Simulation summary

Within DFT (r2SCAN), an O dangling bond on a single Si near the SiO2/Si(110) interface (model 2) (3.6 Å from interface 2 on the amorphous SiO2 side, E_F at the valence-band top of Si, relative to molecular H2) (remark: one site in one model; not checked against measurements) is found to have a formation energy from the H-passivated site (charge -1) of 2.47 eV.